When zirconium molybdenum oxide (ZrMo2O8) (P-3m1, trigonal) is calculated with rev-vdW-DF2, the polycrystalline shear modulus in the Voigt-Reuss-Hill approximation is 8.33 GPa, the Young's modulus (Voigt–Reuss–Hill average) is 22.93 GPa, the C13 is 21.13 GPa, the C33 is 13.73 GPa and the Hill-averaged Poisson ratio is 0.376. We ran PET-OMat-S (machine-learned potential) on Sr4Cu4BiSb3 (Imm2) and found that its polycrystalline shear modulus in the Voigt-Reuss-Hill approximation is 30.26 GPa, its Young's modulus (Voigt–Reuss–Hill average) is 74.08 GPa, its Γ-point frequency of the computational cell's topmost phonon branch is 179.9 1/cm, its enthalpy of mixing ΔH_mix from the P63/mmc end members SrCuBi and SrCuSb is 2.787 meV/atom, its Hill-averaged Poisson ratio is 0.224 and its longitudinal wave velocity of the polycrystalline aggregate is 3.743 km s⁻¹. When intermetallic Sr2Pd2Ga (Immm, orthorhombic) is calculated with MACE-MPA-0 (machine-learned potential), the polycrystalline shear modulus in the Voigt-Reuss-Hill approximation is 23.88 GPa, the Young's modulus (Voigt–Reuss–Hill average) is 61.27 GPa, the Hill-averaged Poisson ratio is 0.283, the longitudinal wave velocity of the polycrystalline aggregate is 3.580 km s⁻¹, the polycrystalline transverse sound velocity is 1.970 km s⁻¹ and the Debye characteristic temperature from elastic data is 224.4 K. When intermetallic CaMg4Au2 (P42/mnm, tetragonal) is calculated with PET-MAD-S 1.6 (machine-learned potential), the polycrystalline shear modulus in the Voigt-Reuss-Hill approximation is 22.82 GPa, the Young's modulus (Voigt–Reuss–Hill average) is 60.51 GPa, the C11 is 73.97 GPa, the C12 is 42.08 GPa, the C13 is 52.10 GPa and the C33 is 87.76 GPa. We ran PET-OMAD-S (machine-learned potential) on intermetallic La3Rh2In3 (C2/m, monoclinic) and found that its polycrystalline shear modulus in the Voigt-Reuss-Hill approximation is 31.43 GPa, its Young's modulus (Voigt–Reuss–Hill average) is 81.61 GPa, its Hill-averaged Poisson ratio is 0.298, its longitudinal wave velocity of the polycrystalline aggregate is 3.696 km s⁻¹, its polycrystalline transverse sound velocity is 1.982 km s⁻¹ and its Debye characteristic temperature from elastic data is 225.1 K. We ran PET-MAD-S 1.6 (machine-learned potential) on ordered Cd0.75Hg0.25S0.75Te0.25 (Pmm2, orthorhombic) and found that its polycrystalline shear modulus in the Voigt-Reuss-Hill approximation is 16.08 GPa, its Young's modulus (Voigt–Reuss–Hill average) is 43.82 GPa and its Hill-averaged Poisson ratio is 0.362. We ran PET-OMAD-S (machine-learned potential) on Pt8Zn3 (C2/m) and found that its polycrystalline shear modulus in the Voigt-Reuss-Hill approximation is 54.76 GPa, its Young's modulus (Voigt–Reuss–Hill average) is 151.5 GPa, its Γ-point frequency of the computational cell's topmost phonon branch is 184.8 1/cm, its Hill-averaged Poisson ratio is 0.384, its longitudinal wave velocity of the polycrystalline aggregate is 3.990 km s⁻¹ and its polycrystalline transverse sound velocity is 1.734 km s⁻¹. We ran MACE-MPA-0 (machine-learned potential) on CuAg2AsO4 (P1, triclinic) and found that its polycrystalline shear modulus in the Voigt-Reuss-Hill approximation is 16.02 GPa, its Young's modulus (Voigt–Reuss–Hill average) is 43.97 GPa and its Hill-averaged Poisson ratio is 0.373.